| crystal | space group | functional | formation energy per atom [eV atom⁻¹] |
|---|---|---|---|
| tetragonal Sn2Ru | I4/mcm | r²SCAN+SOC | -0.09 |
| Rb2TiBrCl5 | I4mm | r2SCAN | -2.07 |
| trigonal In6P2AsSb3 | P3m1 | SevenNet-l3i5 (machine-learned potential) | -0.13 |
| tetragonal YCaNO | P4/mmm | RPA@r²SCAN | -2.52 |